| Compound | Space group | System | Functional | Workfunction [eV] |
|---|---|---|---|---|
| rhombohedral As3Se4 | R-3m | ultrathin sheet, 1 layer thick | rev-vdW-DF2 | 4.7 |